{"formula": "glassy InGaZnO4", "case": "O atom (bonded to 1 Ga and 2 Zn at 1.82 to 1.98 Å), quenched, defect-free, sample ID 1", "xc": "LAK on r2SCAN geometries", "remark": "such values missed their lab check; a learned potential made the glass", "quadrupole coupling C_Q of ¹⁷O [MHz]": 4.46}